Computed values

Calculations on tetragonal Sr4Hf2ZrTiO12 (P4/m) with DFT-HSE06 (remark: doubtful: it includes the strain energy of another functional's geometry) yield a mixing energy relative to Sr2HfTiO6 and Sr2HfZrO6 in the P4/mbm structure of 4.780 meV atom⁻¹.